DFT results

compound	system	theory	remark	ΔE$_{ads}$ relative to the clean surface (positive = weaker adsorption) [eV]
PF$_{3}$ on I-precovered Mo(110) (3.4 I/nm²)	1.75 nm² surface supercell	rev-vdW-DF2	this method missed its lab check on clean surfaces; the clean surface's cell may differ in width	-0.08